Simulation summary

* freestanding (011)-oriented HfO₂ thin film 8 cation layers thick, cut from the ferroelectric orthorhombic Pca2_1 phase, polar axis along c, under +1.5% biaxial strain, clean surfaces: one-shot HSE06 on r2SCAN+rVV10 orbitals and geometries (remark: not checked against measurements; it may have no barrier to the lower form; only metastable; the k-mesh can miss a band edge) ionisation energy (polarization's positive face) 5.46 eV, ionisation energy (polarization's negative face) 7.18 eV, electron affinity (polarization's positive face) 1.55 eV, electron affinity (polarization's negative face) 3.27 eV, calculated band gap (counting any surface states) 3.9 eV
* gaseous TaMe4, name: tetramethyltantalum: CCSD(T)//ωB97X-D3(BJ) (remark: not checked against measurements; a structure keeps a stray imaginary mode) vertical ionization energy 6.09 eV, adiabatic ionization energy 5.74 eV, vertical electron affinity 0.03 eV, adiabatic electron affinity 0.24 eV
* F-transfer step from adsorbed CH₃F to the Mo(111) surface, CH₃F* → CH₃* + F*: rev-vdW-DF2 (remark: not checked against measurements) reaction energy (each species adsorbed separately) -2.17 eV
* bare (0001)-oriented cobalt surface, surface Co atom (bonded to 9 Co, and to Cl of the adsorbate; level with the adsorbate-free surface's top heavy atom; one of 6 alike) beside reacted Si(nPr)Cl3 (split into C3H7ClSi (on Co) and 2 × Cl (on Co)), 1.19 nm⁻² coverage: r2SCAN ΔSCF on r2SCAN+rVV10 geometries (remark: its lab check passed, but had no case like this; its calibration, in a metal, may not carry over; other products may be lower; about the mean of a spin-split line) core-level Co 2p3/2 binding energy (from the Fermi level, calibrated to one measured line) 778.27 eV
* bulk SnF4 (I4/mmm), etch reaction SnF4(s) + HNMe2(g) → SnF3(NMe2)(g) + HF(g): r2SCAN+rVV10 overall reaction energy per atom removed 2.46 eV
* wurtzite GaN (P63mc), Hf on Ga's site, with the pure elements as reservoirs: HSE06 (remark: a hybrid suits this metal reservoir poorly; not checked against measurements) formation energy with Fermi level in mid gap -2.04 eV, most stable charge with Fermi level in mid gap 1 e, formation energy with Fermi level at valence band top (charge +1) -3.64 eV
* alpha-Al2O3 (R-3c), C on O's site next to N on O's site, charge +1, spin 1, about C1 symmetry, nucleus: Al with 5 O at 1.85 to 2.02 Å and 1 N at 2.05 Å, 2.71 Å from the atom with the most spin: HSE06 (remark: the ground state is unsure; the isotropic part lacks core polarization) principal ²⁷Al hyperfine value (smallest in size) 22.6 MHz, principal ²⁷Al hyperfine value (middle in size) 23.0 MHz, principal ²⁷Al hyperfine value (largest in size) 30.1 MHz
* gas-phase reaction [Y(OH)3]2 → 2 Y(OH)3: ωB97M(2)//PBE0-D3(BJ) (remark: not checked against measurements) dissociation enthalpy at 298 K 267.8 kJ/mol
* clean (100) surface of silicon with p(2×2) ordering of buckled dimers, surface Si atom (bonded to 3 Si, and to Cl of the adsorbate; 0.3 Å below the adsorbate-free surface's top heavy atom; one of 2 alike) beside reacted ZrCl4 (split into Cl2Zr (on Si) and 2 × Cl (on Si)), 0.85 nm⁻² coverage: r2SCAN ΔSCF on r2SCAN+rVV10 geometries (remark: its lab check passed, but had no case like this; other products may be lower) core-level Si 2p3/2 binding energy (from the vacuum level of the adsorbate-free surface, calibrated to one measured line) 105.09 eV, core-level Si 2p3/2 binding-energy shift (relative to the substrate's own line) 0.84 eV, initial-state part of the Si 2p3/2 shift (relative to the substrate's own line) 0.66 eV, final-state (screening) part of the Si 2p3/2 shift (relative to the substrate's own line) 0.18 eV
* a 5-atom Ir cluster on bare α-MoO3(010), lowest form found, unreacted with the surface: r2SCAN+rVV10 (remark: this method missed its lab check) binding energy per atom against isolated adatoms (positive if bound) 0.74 eV, energy per atom relative to the bulk metal 2.54 eV, binding energy per atom against free atoms (positive if bound) 5.04 eV, energy to split into adsorbed clusters of 3 and 2 atoms 1.81 eV
* supported Cu_4 cluster on bare InP(110), lowest-lying isomer found, unreacted with the support: HSE06+D3(BJ)//r2SCAN+rVV10 (remark: the same calculation in r2SCAN+rVV10 missed its lab check; an atom lies within the surface; rests on an intact structure that is metastable against reacting with the surface) binding energy per atom against free atoms (positive if bound) 2.91 eV, energy to split into adsorbed clusters of 2 and 2 atoms 0.27 eV
* N₂H₄(ads) → 2 NH₂(ads) on Ru(101̄5): optB88-vdW//rev-vdW-DF2 (remark: not checked against measurements) reaction energy (each species adsorbed separately) -2.46 eV
* Ir (No. 225), substrate-free layer, 0.67 nm thick, parallel to the (111) plane, slab of 3 atomic layers, ordered F adlayer (7.8 atoms/nm²) on the top surface, 300 K, transport along [12̄1]: r2SCAN (remark: not checked against measurements) ballistic conductance per width (Fermi level shifted by -0.2 eV) 14.4 G₀/nm, ballistic conductance per width (Fermi level shifted by -0.1 eV) 14.5 G₀/nm, ballistic conductance per width (Fermi level shifted by +0.1 eV) 14.5 G₀/nm, ballistic conductance per width (Fermi level shifted by +0.2 eV) 14.5 G₀/nm
* orthorhombic Pca2_1 ZrO₂ with La and Si on 6.25% and 3.12% of the cation sites and compensating V_O on 1.56% of the O sites, zero external stress, random alloy modelled by one Zr₂₉La₂SiO₆₃ SQS: LDA (remark: not checked against measurements) lattice constant a 5.216 Å, lattice constant b 5.056 Å, lattice constant c 5.081 Å
* polar orthorhombic (Pca21) Hf0.5Zr0.5O2 with Ca on 3.12% of the cation sites, compensating vacancies on 1.56% of the O sites and uncompensated vacancies on 3.12% of the O sites, stress-free, one quasi-random Zr16Hf15CaO61 cell, single domain, axis 1 the long one and 3 along the polarization as counted from fluorite: r2SCAN (remark: not checked against measurements) elastic constant C11 359 GPa, elastic constant C22 385 GPa, elastic constant C33 381 GPa, elastic constant C23 128 GPa, elastic constant C13 111 GPa, elastic constant C12 139 GPa
* non-crystalline In–Ga–Zn oxide with [In]:[Ga]:[Zn] = 3:1:1, O atom (bonded to 2 In and 2 Zn; to 1 In, 1 Ga and 1 Zn without the defect; 2.91 Å from the defect) at interstitial H (charge -1; as a hydroxyl; nearest metals Zn at 2.3 Å, Zn at 2.4 Å, Ga at 2.5 Å, Ga at 2.6 Å and In at 2.6 Å): r2SCAN (remark: not checked against measurements; a learned potential made the glass; it may ionize in a larger cell; metals trap two of the electrons, and in HSE06 such forms are almost never as stable as charge +1; without the cell's charged background, about 0.2 eV higher per unit of positive charge; with the core hole its sign may differ) initial-state O 1s binding-energy shift (relative to its element's mean in the defect-free film) -0.40 eV, initial-state O 1s binding-energy shift (relative to the same atom without the defect) -0.78 eV
* alpha-cristobalite SiO₂ (101) surface, single silanol coverage 4.9 /nm², reaction O-H* + BBr3 → O-BBr2* + HBr (first ligand exchange), cell cross-section 1.63 nm² parallel to the surface: r2SCAN+rVV10 zero-point correction to the activation barrier (from the adsorbed state) -0.08 eV, zero-point correction to the transition-state energy (relative to the separated reactants) -0.04 eV, zero-point correction to the adsorption energy before reaction 0.03 eV, zero-point correction to the reaction energy (from the separated reactants to the separated products) -0.12 eV
* 3-atom Ag cluster on the Cu(100) surface, lowest-lying isomer found, unreacted with the support: RPBE (remark: the same calculation in r2SCAN+rVV10 missed its lab check) binding energy per atom against isolated adatoms (positive if bound) 0.11 eV, energy to detach one atom as an isolated adatom 0.19 eV, energy per atom relative to the bulk metal 0.01 eV, binding energy per atom against free atoms (positive if bound) 2.01 eV
* ZrCp(NMe2)3 adsorbed on amorphous InGaZnO4 with 6.9 OH per nm², coverage 0.86 per nm², reacted: ZrC11H24N3 (with H from the surface, on Ga and O): r2SCAN+rVV10 (remark: not checked against measurements; one small patch, and a learned potential made the glass; the surface is metastable, as it has a lower form; other products may be lower) reactive adsorption energy from the gas (negative if exothermic) -2.47 eV
* gas-phase bond fission of GaClI₂ yielding GaClI + I: CCSD(T)//ωB97X-D3(BJ) (remark: not checked against measurements) bond dissociation energy at 0 K 2.83 eV
* L12 MgAg₃, single-crystalline, specularity parameter p = 0, average over crystal orientations: r2SCAN + SOC + a Boltzmann size-effect model (remark: not checked against measurements; its bulk resistivity comes from a calculation that missed its lab check) thin-film resistivity at 295 K (5 nm thick) 10.6 μΩ cm, thin-film resistivity at 295 K (10 nm thick) 7.09 μΩ cm, thin-film resistivity at 295 K (20 nm thick) 5.14 μΩ cm, thin-film resistivity at 295 K (50 nm thick) 3.87 μΩ cm
* cyclo[C(CH₂CH₃)(SiH₂)CHCHCHCH]/CoSi₂(111) adsorption system (Si-terminated surface): rev-vdW-DF2 shortest bond from adsorbate Si to surface Co 2.32 Å, shortest bond from adsorbate Si to surface Si 2.67 Å, shortest bond from adsorbate C to surface Co 2.15 Å, shortest bond from adsorbate C to surface Si 2.19 Å, longest C-C bond length within the adsorbate 1.56 Å, C-Si bond length within the adsorbate 2.00 Å
* *CHNH → *CNH + *H on theta-CuAl₂(001) (Al-terminated): optB88-vdW//rev-vdW-DF2 (remark: not checked against measurements) reaction energy (each species adsorbed separately) 0.90 eV
* clean AlN(101̄0), surface N atom (bonded to H and 3 Al; level with the adsorbate-free surface's top heavy atom) beside reacted HF (split into F (on Al) and H (on N)), 1.08 nm⁻² coverage: r2SCAN+rVV10 (remark: other products may be lower) bond length N-H 1.02 Å, shortest bond length N-Al 1.88 Å, longest bond length N-Al 1.91 Å